{"formula": "ZrNbC", "sg": "R3m", "xc": "r²SCAN", "formation enthalpy [eV/atom]": -0.6}
{"formula": "rock salt CTa", "sg": "Fm-3m", "case": "biaxial ε∥ = -0.5%, (001) plane", "xc": "SevenNet-l3i5 (machine-learned potential)", "lowest optical-branch frequency at the BZ center (negative for an imaginary mode) [cm^-1]": 485.1}